Calculated properties

CuNi2C2 (P-3m1) by r2SCAN+rVV10 => ΔH_f 0.12 eV/atom
ScCu5O4 (Pc) by r²SCAN => ΔH_f -1.28 eV/atom